Within PBEsol+DMFT, HfRhNiCu (space group #47) is found to have a largest persistent d-electron local moment in the paramagnet of 0.024 Bohr magnetons, a maximum equal-time d-shell moment of 1.169 Bohr magnetons and an effective mass enhancement of 1.087.

Within r2SCAN+D3(BJ), ZnSc2SnN4 (space group #82) is found to have a calculated minimum vertical band gap of 2.997 eV.

Within HSE06, In2S2Se (space group #71) (cell parameters taken from Sc2S2Se) (remark: without LO-TO splitting) is found to have a top zone-centre optical mode of 382 cm^-1.

Experiment gives HfN (Fm-3m) a shear modulus of 141 GPa (isotropic average) and a Young's modulus of 420 GPa (ceramic, 298 K, 5% porosity). HfN (space group #194) was studied in PET-OMAD-S (machine-learned potential), where its G_VRH equals 152.7 GPa, its Young's modulus (Voigt–Reuss–Hill average) equals 380.1 GPa, its C11 equals 466.1 GPa, its C12 equals 160.7 GPa, its C13 equals 124.1 GPa and its C33 equals 485.1 GPa.